Simulation summary

Compound & System & Method & Remark & Result \\
\hline
amorphous In-Zn mixed oxide with a molar In-to-Zn ratio of 1:2 & O atom (bonded to 2 In and 1 Zn; 3.71 Å from the defect) at an O vacancy holding one H (charge +1; as H on metal; the missing O was bonded to 3 In and 1 Zn; nearest metals Zn at 2.1 Å, In at 2.1 Å, In at 2.6 Å, In at 3.1 Å and In at 3.2 Å) & HSE06 on r2SCAN geometries & such values missed their lab check; a learned potential made the glass & quadrupole coupling C_Q of ¹⁷O 4.51 MHz \\
OH-terminated 4H-SiC(0001) (one OH per surface Si atom) & reaction O-H* + MoO2Cl2 → O-MoO2Cl* + HCl, at a gas pressure of 10 Pa, in a 0.98 nm² simulation cell & transition-state theory on r2SCAN+rVV10 & this method missed its lab check on sticking probabilities; a higher saddle may lie on the way; a lower path may exist; on the hexagonally stacked one of this polytype's two terraces & Arrhenius activation energy of the reaction from the adsorbed state (250 °C) 0.57 eV; log10 of the prefactor of the reaction from the adsorbed state in s⁻¹ (250 °C) 10.3; log10 of the rate constant of the reaction from the adsorbed state in s⁻¹ (250 °C) 4.8; log10 of the reverse rate constant in s⁻¹ (250 °C) 1.8; log10 of the reaction probability per collision (250 °C) -8.4 \\
La,Sc-codoped polar orthorhombic (Pca2_1) HfO2 with La on 3.12% and Sc on 3.12% of the cation sites and compensating vacancies on 1.56% of the O sites & stress-free, one Hf30LaScO63 SQS, homogeneous ferroelectric reversal, oxygen shifting across the cation planes via the Pbcm phase & r²SCAN & not checked against measurements & switching barrier 167.6 meV per formula unit; energy of the reversed state relative to the start, with the dopants left in place -2.4 meV per formula unit; spontaneous polarization (half the charge switched along c) 67.7 μC/cm² \\
surface reaction Mo(NH3)F4(ads) → Mo(NH2)F4(ads) + H(ads) on the Mo/N-terminated (001) plane of β-Mo2N & - & optB88-vdW//rev-vdW-DF2 & this method puts whole depositions too far uphill & reaction energy (each species adsorbed separately) -0.38 eV \\
chlorine–tellurium neutral-atom pair in isolation & lowest electronic state found, head-on collision, vs. center-of-mass energy & scalar-relativistic r2SCAN & not checked against measurements & distance of closest approach (at 1 eV) 1.840 Å; distance of closest approach (at 3 eV) 1.764 Å; distance of closest approach (at 10 eV) 1.610 Å; distance of closest approach (at 30 eV) 1.401 Å; distance of closest approach (at 100 eV) 1.113 Å; distance of closest approach (at 300 eV) 0.837 Å \\
the aqueous equilibrium [Fe(H2O)6]³⁺ + C6H5O3⁻ ⇌ [Fe(C6H5O3)(H2O)4]²⁺ + 2 H2O & ligand, in any protonation state: maltolate & ωB97M-V/SMD//B3LYP-D4 with no outer waters & this method missed its lab check; the method's mean absolute error on like measurements is 8.1 log units & log10 of the binding constant at 25 °C 29.4; standard Gibbs energy of reaction at 25 °C -167.7 kJ/mol \\
fcc Cu(111) / 6 atomic planes of Ta-terminated anti-CdI2-type Ta2N(0001) / fcc Cu(111) junction & stack listed bottom to top, 13:9:13 surface unit cells, maximum strain 0.8%, twist between close-packed rows of successive crystals 14° then 14°, leads aligned & r²SCAN & an idealized interface & interlayer spacing (between the lower Cu and the Ta2N) 2.22 Å; shortest Cu-N distance (between the lower Cu and the Ta2N) 3.49 Å; shortest Cu-Ta distance (between the lower Cu and the Ta2N) 2.48 Å \\
hydrolytic cleavage of the Si–N bond in water, aided by H3PO4, at a SiF-NH vertex of the otherwise H-capped Si4(NH)6 cage used to model silicon nitride & 3 added explicit waters, c(etchant) = 1 mol/L, along the associative path & ωB97M-V/C-PCM//B3LYP-D4 & this method missed its lab check; in ωB97M-V/SMD it lies below a neighboring minimum, so is no barrier from that side & Gibbs energy of the second transition state relative to the separated reactants (H transfer, 25 °C) 13.3 kJ/mol; Gibbs energy of the third transition state relative to the separated reactants (H transfer, 25 °C) -16.6 kJ/mol \\